First-principles data

We ran r2SCAN on r2SCAN+rVV10 geometries on a surface Si atom (bonded to 3 Si, and to C of the adsorbate; level with the adsorbate-free surface's top heavy atom) beside reacted CF2 (turned into CHF2 (with H from the slab, on Si)) on Si(110), with one H on each top Si atom (coverage 0.80 per nm²) (remark: other products may be lower) and found that its Si Bader charge (ground state) is 0.56 e and its Si Bader charge (core-hole state, incl. hole charge) is -0.81 e.

When a Cl atom (in ClSi; bonded to Si) of the adsorbed product of the step O-H* + (O)2SiCl2* → (O)3SiCl* + HCl (earlier: SiCl4 binds at O-H and loses Cl as HCl, then the grafted group loses Cl as HCl to another O-H) on amorphous SiO2 with a surface OH density of 4.1 nm⁻² (adsorption density 0.69 nm⁻²) is calculated with r2SCAN ΔSCF on r2SCAN+rVV10 geometries (remark: its lab check passed, but had no case like this; one small patch, and a learned potential made the glass; the surface is metastable, as it has a lower form; the product may have lower forms), the Cl 2p3/2 BE (vs. E_vac of the adsorbate-free surface, one-point calibration to experiment) is 205.78 eV.